With PBE+D3, we obtain for Cu₆AlGe (space group Pmm2) (-1% biaxial strain in the (100) plane) a density of states within about 0.2 eV of the Fermi energy of 0.265 states/eV per atom.